non-crystalline SiO2 with 4.1 surface OH groups per square nanometer, (cyclopentadienyl)trimethoxohafnium adsorbed on a full inhibitor layer of (dimethylamino)trimethylsilane (bound by SiMe3(NMe2) + H* → SiC3H9* + C2H7N; 2.8 per nm²), A = 1.45 nm² per cell | rev-vdW-DF2//r²SCAN+rVV10 (remark: not checked against measurements; one patch of a glass that a learned potential made; the slab has a lower form) | adsorption energy for molecular (undissociated) adsorption, negative if favourable: -0.58 eV
clean (110) surface of tungsten, HfI4 adsorbed on a full inhibitor layer of butylphosphonic acid (bound by BuPO3H2 → PC4H10O3* + ½ H2; 5.4 per nm²), A = 1.48 nm² per cell | r²SCAN+rVV10 (remark: not checked against measurements) | adsorption energy for molecular (undissociated) adsorption, negative if favourable: -0.62 eV